DFT results

[harmonic transition-state theory on RPBE//rev-vdW-DF2] reaction Mo(N(CH3)2)* → Mo* + N(CH3)2* on Mo(110) precovered with 10.7 O per nm², 1.12 nm² cell (remark: the layer has a lower arrangement that the search missed; the barrier may be too high, as the path starts above the reactants' lowest state; the layer rearranges into a higher form than its reference, and a lower one may exist): lg(k_rev/s⁻¹) at 300 °C, site-normalised, unit coverages = 0.7
[harmonic transition-state theory on rev-vdW-DF2] reaction Ru(cod)(CO)3* → Ru(CO)3* + cod* on Ru(0001), cod: 1,5-cyclooctadiene (remark: this method missed its lab check on barriers): lg(k_rev/s⁻¹) at 300 °C, site-normalised, unit coverages = -8.8, log10 γ at 300 °C, γ = reaction probability per gas-surface collision = 0.0
[harmonic transition-state theory on RPBE//rev-vdW-DF2] surface decomposition of SiH2F* to SiHF* + H* on the Si termination of NbSi2(10-12) (remark: the surface itself rearranges; further bonds break past the saddle): lg(k_rev/s⁻¹) at 300 °C, site-normalised, unit coverages = 9.8
[harmonic transition-state theory on RPBE//rev-vdW-DF2] I loss from SiFI3* to give SiFI2* and I* on the Si-terminated (10-11) facet of hexagonal-phase MoSi2 (remark: an adsorbate has partly split; the surface itself rearranges): lg(k_rev/s⁻¹) at 300 °C, site-normalised, unit coverages = -1.2
[harmonic transition-state theory on rev-vdW-DF2] surface decomposition of CH3OH* to CH2OH* + H* on the Al termination of Al3Ti(110) (remark: this method missed its lab check on barriers; a lower minimum than the products' lies just after the saddle): lg(k_rev/s⁻¹) at 300 °C, site-normalised, unit coverages = 1.6
[harmonic transition-state theory on optB88-vdW//rev-vdW-DF2] the reaction SiF2I* → SiFI* + F* on Si-terminated C49-TiSi2(021) (axes a < c < b) (remark: the same calculation in rev-vdW-DF2 missed its lab check on barriers): lg(k_rev/s⁻¹) at 300 °C, site-normalised, unit coverages = 6.5
[harmonic transition-state theory on rev-vdW-DF2] H loss from adsorbed C2H2 to give CHC* and H* on Al/Ni-terminated NiAl(110) with 12.8 atoms/nm² of predeposited Al, 0.94 nm² cell (remark: this method missed its lab check on clean surfaces' barriers; an adsorbed state may be short-lived; the barrier may be too high, as the path starts above the reactants' lowest state): lg(k_rev/s⁻¹) at 300 °C, site-normalised, unit coverages = 7.5
[harmonic transition-state theory on rev-vdW-DF2] reaction IrCp(CO)2* + O* → IrCp(CO)* + CO2* on Ir(111) (remark: this method missed its lab check on barriers; a lower minimum than the products' lies just after the saddle; only an estimate, as no saddle converged): lg(k_rev/s⁻¹) at 300 °C, site-normalised, unit coverages = 7.4
[harmonic transition-state theory on rev-vdW-DF2] SiI3N(C(CH3)(NCH(CH3)2))(CH(CH3)2)* → iPr-amd* + SiI3* on the Ni-terminated δ-Ni2Si(100) surface (axes b < a < c), iPr-amd: N,N'-diisopropylacetamidinate (remark: this method missed its lab check on barriers; the path may rise further; only an estimate, as no saddle converged; further bonds break past the saddle): lg(k_rev/s⁻¹) at 300 °C, site-normalised, unit coverages = -6.5, log10 γ at 300 °C, γ = reaction probability per gas-surface collision = 0.0
[harmonic transition-state theory on rev-vdW-DF2] the reaction Al(CH3CH(CH2)CH3)2(acac)* → Al(CH3CH(CH2)CH3)2* + acac* on Al-terminated θ-CuAl2(001), acac: acetylacetonate (remark: this method missed its lab check on barriers; the surface itself rearranges; DFT didn't follow the whole path): lg(k_rev/s⁻¹) at 300 °C, site-normalised, unit coverages = 1.9
[harmonic transition-state theory on RPBE//rev-vdW-DF2] reaction Rh(cod)(Cp)* → Rh(cyclo[CH2CH2CHCHCH2CHCHCH])(Cp)* + H* on Rh(211), cod: 1,5-cyclooctadiene: lg(k_rev/s⁻¹) at 300 °C, site-normalised, unit coverages = -3.9, log10 γ at 300 °C, γ = reaction probability per gas-surface collision = -10.5
[harmonic transition-state theory on rev-vdW-DF2] surface step Ta(CO)(ads) → Ta(ads) + CO(ads) on TaSi2(10-12) with Si termination (remark: this method missed its lab check on barriers): lg(k_rev/s⁻¹) at 300 °C, site-normalised, unit coverages = 9.8
[harmonic transition-state theory on rev-vdW-DF2] the reaction AlFI2* → AlFI* + I* on Al/Rh-terminated RhAl(110) (remark: this method missed its lab check on barriers; a pose with a barely broken bond is lower): lg(k_rev/s⁻¹) at 300 °C, site-normalised, unit coverages = 10.8
[harmonic transition-state theory on optB88-vdW//rev-vdW-DF2] reaction Ni(tmeda)* + O* → Ni(CH3N(CH3)CH2CHN(CH3)CH3)* + OH* on Ni(111), tmeda: tetramethylethylenediamine (remark: the same calculation in rev-vdW-DF2 missed its lab check on barriers): lg(k_rev/s⁻¹) at 300 °C, site-normalised, unit coverages = 3.2